Calculated properties

reduced-density amorphous InGaZnO4 (ρ = 5.24 g cm⁻³), O atom (neighbours Ga at 1.81 Å (which has 3 O), In at 2.15 Å (5 O), In at 2.18 Å (5 O); 2.79 Å from the defect) at an O vacancy (charge +1; the missing O was bonded to 2 Ga and 2 Zn; nearest metals Ga at 1.7 Å, Ga at 1.9 Å, Zn at 2.5 Å, Zn at 3.3 Å and Zn at 3.7 Å) by HSE06 on r2SCAN geometries (remark: not checked against measurements; a learned potential made the glass; this form is never the stable one in HSE06) => isotropic ¹⁷O hyperfine coupling -46.5 MHz, principal ¹⁷O hyperfine value (smallest in size) -35.4 MHz, principal ¹⁷O hyperfine value (middle in size) -35.9 MHz, principal ¹⁷O hyperfine value (largest in size) -68.1 MHz
amorphous In-Ga-Zn oxide (In:Ga:Zn = 1:2:1), O atom (neighbours Ga at 1.89 Å (which has 4 O), Zn at 1.95 Å (4 O), Zn at 1.99 Å (4 O); 2.45 Å from the defect) with the most spin in its sphere at interstitial H (charge 0; as H on metal; nearest metals Zn at 1.6 Å, Ga at 2.6 Å, Zn at 3.2 Å, Ga at 3.4 Å and In at 3.4 Å) by LAK on r2SCAN geometries (remark: a learned potential made the glass; the structure isn't a minimum in HSE06; this form is never the stable one in HSE06) => isotropic ¹⁷O hyperfine coupling -78.0 MHz, principal ¹⁷O hyperfine value (smallest in size) -34.0 MHz, principal ¹⁷O hyperfine value (middle in size) -34.0 MHz, principal ¹⁷O hyperfine value (largest in size) -167 MHz
amorphous gallium zinc oxide with an atomic Ga:Zn ratio of 1:1, O atom (neighbours Ga at 1.83 Å (which has 4 O), Ga at 1.94 Å (4 O), Zn at 2.05 Å (4 O); 2.64 Å from the defect) at an O vacancy (charge +1; the missing O was bonded to 2 Ga and 1 Zn; nearest metals Ga at 1.6 Å, Ga at 1.8 Å, Zn at 2.5 Å, Ga at 3.0 Å and Zn at 3.3 Å) by HSE06 on r2SCAN geometries (remark: not checked against measurements; a learned potential made the glass; this form is never the stable one in HSE06) => isotropic ¹⁷O hyperfine coupling -91.0 MHz, principal ¹⁷O hyperfine value (smallest in size) -68.0 MHz, principal ¹⁷O hyperfine value (middle in size) -68.0 MHz, principal ¹⁷O hyperfine value (largest in size) -137 MHz
amorphous In-Ga-Zn oxide (In:Ga:Zn = 1:3:6), O atom (neighbours Ga at 1.82 Å (which has 4 O), Zn at 1.89 Å (4 O), Zn at 1.92 Å (4 O); 3.0 Å from the defect) at an O vacancy (charge +1; the missing O was bonded to 1 Ga and 2 Zn; nearest metals Zn at 1.8 Å, Ga at 1.8 Å, Ga at 2.8 Å, Zn at 2.9 Å and Zn at 3.4 Å) by HSE06 on r2SCAN geometries (remark: not checked against measurements; a learned potential made the glass; it may ionize in a larger cell; this form is never the stable one in HSE06) => isotropic ¹⁷O hyperfine coupling -27.4 MHz, principal ¹⁷O hyperfine value (smallest in size) -19.8 MHz, principal ¹⁷O hyperfine value (middle in size) -19.9 MHz, principal ¹⁷O hyperfine value (largest in size) -42.4 MHz
Ga2O3 with an amorphous structure, O atom (neighbours Ga at 1.88 Å (which has 3 O), Ga at 1.97 Å (5 O), Ga at 2.03 Å (4 O); 2.02 Å from the defect) at an O vacancy holding one H (charge 0; as H on metal; the missing O was bonded to 3 Ga; nearest metals Ga at 1.8 Å, Ga at 1.8 Å, Ga at 1.9 Å, Ga at 3.1 Å and Ga at 3.7 Å) by DFT-r2SCAN (remark: not checked against measurements; a learned potential made the glass; this form is never the stable one in HSE06) => isotropic ¹⁷O hyperfine coupling -49.2 MHz, principal ¹⁷O hyperfine value (smallest in size) -40.6 MHz, principal ¹⁷O hyperfine value (middle in size) -41.0 MHz, principal ¹⁷O hyperfine value (largest in size) -65.9 MHz
amorphous indium zinc oxide with an atomic In:Zn ratio of 1:2, O atom (neighbours Zn at 1.93 Å (which has 3 O), Zn at 1.96 Å (4 O), Zn at 1.98 Å (4 O), In at 2.35 Å (6 O); 2.64 Å from the defect) at interstitial H (charge 0; as H on metal; nearest metals Zn at 1.8 Å, Zn at 1.8 Å, In at 3.0 Å, In at 3.1 Å and Zn at 3.2 Å) by LAK on r2SCAN geometries (remark: a learned potential made the glass; the structure isn't a minimum in HSE06; this form is never the stable one in HSE06) => isotropic ¹⁷O hyperfine coupling -21.2 MHz, principal ¹⁷O hyperfine value (smallest in size) -6.6 MHz, principal ¹⁷O hyperfine value (middle in size) -6.9 MHz, principal ¹⁷O hyperfine value (largest in size) -50.1 MHz
amorphous In-Ga-Zn-O (In:Ga:Zn = 1:3:2), O atom (neighbours Ga at 1.83 Å (which has 4 O), Ga at 1.94 Å (5 O), In at 2.17 Å (5 O); 3.33 Å from the defect) at an O vacancy (charge +1; the missing O was bonded to 2 In and 2 Zn; nearest metals In at 1.9 Å, In at 2.3 Å, Zn at 2.3 Å, Zn at 2.4 Å and Zn at 3.4 Å) by LAK on r2SCAN geometries (remark: not checked against measurements; a learned potential made the glass; this form is never the stable one in HSE06) => isotropic ¹⁷O hyperfine coupling -43.3 MHz, principal ¹⁷O hyperfine value (smallest in size) -35.0 MHz, principal ¹⁷O hyperfine value (middle in size) -35.4 MHz, principal ¹⁷O hyperfine value (largest in size) -59.5 MHz
amorphous In-Ga-Zn-O (In:Ga:Zn = 2:1:1), O atom (neighbours Zn at 2.00 Å (which has 4 O), Zn at 2.04 Å (4 O), In at 2.07 Å (4 O), In at 2.43 Å (5 O); 3.27 Å from the defect) at an O vacancy (charge +1; the missing O was bonded to 2 In and 2 Zn; nearest metals In at 2.1 Å, Zn at 2.2 Å, In at 2.3 Å, Zn at 2.5 Å and Zn at 3.5 Å) by HSE06 on r2SCAN geometries (remark: not checked against measurements; a learned potential made the glass; it may ionize in a larger cell; this form is never the stable one in HSE06) => isotropic ¹⁷O hyperfine coupling -46.3 MHz, principal ¹⁷O hyperfine value (smallest in size) -33.6 MHz, principal ¹⁷O hyperfine value (middle in size) -33.8 MHz, principal ¹⁷O hyperfine value (largest in size) -71.5 MHz
amorphous In-Ga-Zn-O (In:Ga:Zn = 1:4:1), O atom (neighbours Ga at 1.82 Å (which has 4 O), Ga at 1.85 Å (3 O), Zn at 1.89 Å (4 O); 2.93 Å from the defect) at an O vacancy (charge +1; the missing O was bonded to 1 In and 2 Ga; nearest metals Ga at 1.7 Å, Ga at 2.2 Å, In at 2.5 Å, Ga at 3.1 Å and Ga at 3.4 Å) by LAK on r2SCAN geometries (remark: not checked against measurements; a learned potential made the glass; this form is never the stable one in HSE06) => isotropic ¹⁷O hyperfine coupling -50.6 MHz, principal ¹⁷O hyperfine value (smallest in size) -38.3 MHz, principal ¹⁷O hyperfine value (middle in size) -38.7 MHz, principal ¹⁷O hyperfine value (largest in size) -74.8 MHz
amorphous In-Ga-Zn oxide (In:Ga:Zn = 5:1:6), O atom (neighbours Zn at 1.96 Å (which has 4 O), Zn at 1.99 Å (4 O), Zn at 2.04 Å (4 O), Zn at 2.07 Å (4 O); 2.34 Å from the defect) at interstitial H (charge 0; as H on metal; nearest metals Zn at 1.7 Å, Zn at 2.0 Å, Zn at 2.5 Å, In at 2.6 Å and Zn at 3.0 Å) by LAK on r2SCAN geometries (remark: a learned potential made the glass; the structure isn't a minimum in HSE06; this form is never the stable one in HSE06) => isotropic ¹⁷O hyperfine coupling -46.0 MHz, principal ¹⁷O hyperfine value (smallest in size) -15.0 MHz, principal ¹⁷O hyperfine value (middle in size) -15.0 MHz, principal ¹⁷O hyperfine value (largest in size) -108 MHz
amorphous In-Ga oxide (In:Ga = 1:2), O atom (neighbours Ga at 1.89 Å (which has 5 O), In at 2.07 Å (5 O), In at 2.19 Å (5 O); 2.36 Å from the defect) at an O vacancy (charge +1; the missing O was bonded to 1 In and 2 Ga; nearest metals Ga at 1.8 Å, Ga at 1.9 Å, In at 2.0 Å, Ga at 3.0 Å and Ga at 3.3 Å) by HSE06 on r2SCAN geometries (remark: not checked against measurements; a learned potential made the glass; this form is never the stable one in HSE06) => isotropic ¹⁷O hyperfine coupling -89.0 MHz, principal ¹⁷O hyperfine value (smallest in size) -76.0 MHz, principal ¹⁷O hyperfine value (middle in size) -78.0 MHz, principal ¹⁷O hyperfine value (largest in size) -113 MHz
amorphous In-Ga-Zn oxide (In:Ga:Zn = 4:1:1), O atom (neighbours In at 2.12 Å (which has 5 O), In at 2.20 Å (5 O), In at 2.20 Å (6 O), In at 2.22 Å (6 O); 3.11 Å from the defect) at an O vacancy (charge +1; the missing O was bonded to 4 In; nearest metals In at 2.2 Å, In at 2.3 Å, In at 2.5 Å, In at 2.7 Å and Ga at 3.3 Å) by HSE06 on r2SCAN geometries (remark: not checked against measurements; a learned potential made the glass; it may ionize in a larger cell; this form is never the stable one in HSE06) => isotropic ¹⁷O hyperfine coupling -87.0 MHz, principal ¹⁷O hyperfine value (smallest in size) -75.0 MHz, principal ¹⁷O hyperfine value (middle in size) -76.0 MHz, principal ¹⁷O hyperfine value (largest in size) -109 MHz